Computed values

Compound & Space group & System & Functional & Remark & Result \\
\hline
ZrNi2Si2 & I4/mmm & - & PBEsol+DMFT & - & long-time d-shell moment in the paramagnet (maximum over sites) 0.058 Bohr magnetons; max. d-shell μ$_{inst}$ 0.966 Bohr magnetons; quasiparticle mass enhancement 1.139 \\
VW$_{2}$CN$_{2}$ & Amm2, orthorhombic & - & PBEsol+DMFT & - & long-time d-shell moment in the paramagnet (maximum over sites) 0.100 Bohr magnetons; max. d-shell μ$_{inst}$ 1.713 Bohr magnetons; quasiparticle mass enhancement 1.070 \\
NbVCu$_{2}$Ge$_{4}$ & P4mm, tetragonal & - & PBEsol+DMFT & - & long-time d-shell moment in the paramagnet (maximum over sites) 0.217 Bohr magnetons; max. d-shell μ$_{inst}$ 1.878 Bohr magnetons; quasiparticle mass enhancement 1.188 \\
Mn$_{3}$N & P6$_{3}$22, hexagonal & - & PBEsol+DMFT & not the ground state & long-time d-shell moment in the paramagnet (maximum over sites) 3.117 Bohr magnetons; max. d-shell μ$_{inst}$ 3.407 Bohr magnetons \\
BaPdO$_{3}$ & Pm$\bar{3}$m, cubic & - & PBEsol+DMFT & - & long-time d-shell moment in the paramagnet (maximum over sites) 0.049 Bohr magnetons; max. d-shell μ$_{inst}$ 1.121 Bohr magnetons; quasiparticle mass enhancement 1.070 \\
Zr3VO & Pm-3m & - & PBEsol+DMFT & - & long-time d-shell moment in the paramagnet (maximum over sites) 1.208 Bohr magnetons; max. d-shell μ$_{inst}$ 2.320 Bohr magnetons; quasiparticle mass enhancement 1.733 \\
AuPd3 & I4/mmm & on the lattice of AuCu3 & PBEsol+DMFT & - & long-time d-shell moment in the paramagnet (maximum over sites) 0.086 Bohr magnetons; max. d-shell μ$_{inst}$ 0.684 Bohr magnetons; quasiparticle mass enhancement 1.134 \\
W$_{3}$MoS$_{3}$Se$_{5}$ & P3m1, trigonal & (0001) in-plane biaxial strain of -2% & PBEsol+DMFT & - & long-time d-shell moment in the paramagnet (maximum over sites) 0.000 Bohr magnetons; max. d-shell μ$_{inst}$ 1.743 Bohr magnetons \\
NiAl (nickel monoaluminide) & P2$_{1}$3, cubic & - & PBEsol+DMFT & - & long-time d-shell moment in the paramagnet (maximum over sites) 0.026 Bohr magnetons; max. d-shell μ$_{inst}$ 0.948 Bohr magnetons; quasiparticle mass enhancement 1.155 \\
C40 titanium disilicide & - & - & PBEsol+DMFT & - & long-time d-shell moment in the paramagnet (maximum over sites) 0.084 Bohr magnetons; max. d-shell μ$_{inst}$ 1.636 Bohr magnetons; quasiparticle mass enhancement 1.093 \\
half-Heusler ZrRuSb & - & - & PBEsol+DMFT & - & long-time d-shell moment in the paramagnet (maximum over sites) 0.127 Bohr magnetons; max. d-shell μ$_{inst}$ 1.454 Bohr magnetons; quasiparticle mass enhancement 1.074 \\
PtIrNi$_{2}$Al$_{4}$ & Pmm2, orthorhombic & - & PBEsol+DMFT & - & long-time d-shell moment in the paramagnet (maximum over sites) 0.040 Bohr magnetons; max. d-shell μ$_{inst}$ 0.926 Bohr magnetons; quasiparticle mass enhancement 1.102 \\
cobalt triantimonide skutterudite & - & P = 1.5 GPa & PBEsol+DMFT & - & long-time d-shell moment in the paramagnet (maximum over sites) 0.031 Bohr magnetons; max. d-shell μ$_{inst}$ 1.312 Bohr magnetons \\
Ba$_{3}$Cu$_{2}$AgO$_{6}$ & C2/m, monoclinic & - & PBEsol+DMFT & - & long-time d-shell moment in the paramagnet (maximum over sites) 0.043 Bohr magnetons; max. d-shell μ$_{inst}$ 0.528 Bohr magnetons; quasiparticle mass enhancement 1.032 \\
RuSn2 & I4/mcm & - & PBEsol+DMFT & - & long-time d-shell moment in the paramagnet (maximum over sites) 0.114 Bohr magnetons; max. d-shell μ$_{inst}$ 1.457 Bohr magnetons; quasiparticle mass enhancement 1.138 \\
PdAu$_{2}$In & I$\bar{4}$m2, tetragonal & - & PBEsol+DMFT & - & long-time d-shell moment in the paramagnet (maximum over sites) 0.009 Bohr magnetons; max. d-shell μ$_{inst}$ 0.644 Bohr magnetons; quasiparticle mass enhancement 1.010 \\